DFT results

Formula, Symmetry, System, Functional, Ionization potential [eV]
aluminum phosphate, P21, "(001) surface, 4.5 Å film", HSE06@PBE, 9.65
magnesium metavanadate, C2/m, "(010) surface, 6.9 Å film", PBEsol, 7.55
tantalum pentoxide, -, "thin (010)-oriented layer, about 13 Å thick", PBEsol, 5.64
SiMoN2H4, Amm2, "sheet, 1 layer", LDA, 6.42
ZrOSe, P4/nmm, "(100) surface, 3.6 Å film", PBE, 5.63
Al2NP, R3m, "(11-20) surface, 6.9 Å film", PBEsol, 5.27
In2BAs3, P3m1, "(11-20) surface, 8.1 Å film", PBE+D3(BJ), 4.73
Li4NH, I41/a, "(001) surface, 12.3 Å film", WC, 2.39